First-principles data

a-InGaZnO4 (cooling rate 270 K/ps), O atom (neighbours Ga at 2.07 Å (which has 5 O), In at 2.16 Å (6 O), In at 2.16 Å (6 O), In at 2.19 Å (4 O); 2.85 Å from the defect) at an O vacancy (charge +1; the missing O was bonded to 1 In and 2 Zn; nearest metals Zn at 1.7 Å, In at 1.9 Å, Zn at 2.3 Å, In at 3.3 Å and Zn at 3.3 Å)
functional: HSE06 on r2SCAN geometries
remark: not checked against measurements; a learned potential made the glass; it may ionize in a larger cell; this form is never the stable one in HSE06
¹⁷O Fermi contact term: -63.6 MHz
¹⁷O HFC tensor principal value of least magnitude: -54.6 MHz
¹⁷O hyperfine principal value (intermediate in magnitude): -54.8 MHz
largest-magnitude principal component of the oxygen-17 hyperfine interaction: -81.3 MHz

amorphous indium gallium zinc oxide with an atomic ratio of In:Ga:Zn = 3:1:1, O atom (neighbours In at 2.12 Å (which has 4 O), In at 2.21 Å (6 O), In at 2.26 Å (5 O), In at 2.27 Å (6 O); 2.7 Å from the defect) at an O vacancy holding one H (charge 0; as H on metal; the missing O was bonded to 3 In; nearest metals In at 2.0 Å, In at 2.1 Å, In at 2.1 Å, Ga at 3.5 Å and In at 3.8 Å)
functional: HSE06 on r2SCAN geometries
remark: not checked against measurements; a learned potential made the glass; it may ionize in a larger cell; this form is never the stable one in HSE06
¹⁷O Fermi contact term: -64.3 MHz
¹⁷O HFC tensor principal value of least magnitude: -53.9 MHz
¹⁷O hyperfine principal value (intermediate in magnitude): -54.2 MHz
largest-magnitude principal component of the oxygen-17 hyperfine interaction: -84.8 MHz